* CH/SiH heterobilayer: HSE06 with r2SCAN's spin-orbit shift theoretical band gap of SiH 2.91 eV, theoretical band gap of CH 4.32 eV
* molybdenum disulfide/In2Se3-tet heterobilayer: HSE06 with r2SCAN's spin-orbit shift theoretical band gap of In2Se3-tet 1.50 eV, theoretical band gap of MoS2 2.07 eV
* yttrium oxyiodide/platinum ditelluride heterobilayer: HSE06 with r2SCAN's spin-orbit shift theoretical band gap of PtTe2 0.646 eV, theoretical band gap of YOI 4.44 eV
* MoTeS/palladium diselenide heterobilayer: HSE06 with r2SCAN's spin-orbit shift theoretical band gap of PdSe2 2.25 eV, theoretical band gap of MoTeS 1.49 eV